First-principles data

When a Hf-on-Si antisite defect (HfSi) in triclinic Na2HfSi2O7 in P-1 (crystallographic site 2i, (x, y, z) = (0.19, 0.56, 0.66)) is calculated with r2SCAN with HSE06 band edges, the number of unpaired electrons in the +1 charge state is 1, the number of unpaired electrons in the 0 charge state is 0.00, the number of unpaired electrons in the -1 charge state is 1 and the number of unpaired electrons in the -2 charge state is 0.00. We ran r2SCAN+rVV10 with HSE06 band edges on a Ba-on-In antisite defect (BaIn) in orthorhombic barium indium selenide BaIn2Se4 in Fddd (Wyckoff site 32h, x = 0.09, y = 0.3, z = 0.25) (remark: further charges may be stable) and found that its number of unpaired electrons in the 0 charge state is 1 and its number of unpaired electrons in the -1 charge state is 0.00. When a W-on-Mg antisite defect (WMg) in wolframite-type MgWO4 in P2/c is calculated with r2SCAN with HSE06 band edges (remark: further charges may be stable), the number of unpaired electrons in the +4 charge state is 0.00, the number of unpaired electrons in the +3 charge state is 1, the number of unpaired electrons in the +2 charge state is 2, the number of unpaired electrons in the +1 charge state is 3 and the number of unpaired electrons in the 0 charge state is 2. When a Pb-for-Zn substitution (PbZn) in rhombohedral zinc indium gallium oxide ZnInGaO4 in R3m is calculated with r2SCAN with HSE06 band edges (remark: further charges may be stable), the number of unpaired electrons in the +2 charge state is 0.00, the number of unpaired electrons in the +1 charge state is 1 and the number of unpaired electrons in the 0 charge state is 0.00. We ran r2SCAN with HSE06 band edges on a Ni-for-Sn substitution (NiSn) in monoclinic Zn2Sn2AsP3 in C2 (remark: further charges may be stable) and found that its number of unpaired electrons in the 0 charge state is 0.00, its number of unpaired electrons in the -1 charge state is 3 and its number of unpaired electrons in the -2 charge state is 2. We ran r2SCAN with HSE06 band edges on the N self-interstitial (N_{i}) in hexagonal MgCN2 in P63/mmc and found that its number of unpaired electrons in the +1 charge state is 0.00, its number of unpaired electrons in the 0 charge state is 1, its number of unpaired electrons in the -1 charge state is 0.00, its number of unpaired electrons in the -2 charge state is 1 and its number of unpaired electrons in the -3 charge state is 0.00. We ran r2SCAN with HSE06 band edges on a Cu-on-In antisite defect (CuIn) in orthorhombic copper indium hafnium sulfide CuInHfS4 in Imma (remark: further charges may be stable) and found that its number of unpaired electrons in the 0 charge state is 0.00, its number of unpaired electrons in the -1 charge state is 1 and its number of unpaired electrons in the -2 charge state is 0.00. When a vacancy on the Cd sublattice (VCd) in monoclinic magnesium cadmium oxide MgCdO2 in Cm (at (0.51, 0, 0.51), Wyckoff 2a) is calculated with r2SCAN with HSE06 band edges, the number of unpaired electrons in the -1 charge state is 1 and the number of unpaired electrons in the -2 charge state is 0.00. We ran r2SCAN with HSE06 band edges on a Ba-for-Rb substitution (BaRb) in monoclinic rubidium gallium chromium oxide RbGaCr2O8 in C2/m (remark: further charges may be stable) and found that its number of unpaired electrons in the +1 charge state is 0.00 and its number of unpaired electrons in the 0 charge state is 1. We ran r2SCAN+rVV10 with HSE06 band edges on the H interstitial (H_{i}) in rhombohedral RhTe6I3 in R-3c and found that its number of unpaired electrons in the +1 charge state is 0.00, its number of unpaired electrons in the 0 charge state is 1 and its number of unpaired electrons in the -1 charge state is 0.00. We ran r2SCAN with HSE06 band edges on a La-on-Cu antisite defect (LaCu) in tetragonal LaCuOS in P4/nmm (remark: further charges may be stable) and found that its number of unpaired electrons in the +2 charge state is 0.00, its number of unpaired electrons in the +1 charge state is 1, its number of unpaired electrons in the -2 charge state is 0.00, its number of unpaired electrons in the -3 charge state is 1 and its number of unpaired electrons in the -4 charge state is 0.00. We ran r2SCAN+rVV10 with HSE06 band edges on a N-for-Te substitution (NTe) in cubic magnesium zinc telluride Mg3ZnTe4 in P-43m (remark: further charges may be stable) and found that its number of unpaired electrons in the 0 charge state is 1 and its number of unpaired electrons in the -1 charge state is 0.00.